Calculated properties

1. Cu2GaBS4 (I-4): HSE06 magnetic moment per atom 0.00 μ_B/atom
2. tetragonal O5 Os1 Rb2 (I4mm): r²SCAN magnetic moment per atom 0.00 μ_B/atom
3. cubic Sb1 Tl12 (Im-3): r²SCAN magnetic moment per atom 0.00 μ_B/atom
4. hexagonal Fe3 Mn1 Nb2 (P6_3/mmc): r²SCAN magnetic moment per atom 0.35 μ_B/atom
5. ScNi5 (F-43m): r²SCAN magnetic moment per atom 0.38 μ_B/atom
6. orthorhombic Cu1 K2 Sb1 (Cmcm): HSEsol magnetic moment per atom 0.00 μ_B/atom
7. tetragonal Ca6 Mn1 O8 Zn1 (P4/mmm): r²SCAN+U magnetic moment per atom 0.00 μ_B/atom
8. cubic Ba2 O6 Sb1 Sm1 (Fm-3m): r²SCAN+rVV10 (remark: 4f moments left out) magnetic moment per atom 0.00 μ_B/atom
9. tetragonal Sb3 Si1 Zr2 (P-4m2): r²SCAN magnetic moment per atom 0.00 μ_B/atom
10. RbNi4As3 (P4/mmm): r²SCAN+rVV10 magnetic moment per atom 0.00 μ_B/atom
11. La4SiO2 (Cmcm): r²SCAN+rVV10 (remark: the magnetic order is undecided) magnetic moment per atom 0.12 μ_B/atom
12. trigonal Cd1 Mg2 S3 (P-3m1): r²SCANh magnetic moment per atom 0.00 μ_B/atom
13. monoclinic MoOF3 (molybdenum oxide trifluoride) (P2_1/c): r²SCAN (remark: the magnetic order is undecided) magnetic moment per atom 0.20 μ_B/atom
14. orthorhombic Hf1 Nb1 Sn1 (Cmce): r²SCAN magnetic moment per atom 0.00 μ_B/atom
15. hexagonal Ba1 In2 P2 (P6_3/mmc): r²SCAN+rVV10 magnetic moment per atom 0.00 μ_B/atom
16. orthorhombic Hf1 Sb1 Te1 (Immm): r²SCAN magnetic moment per atom 0.00 μ_B/atom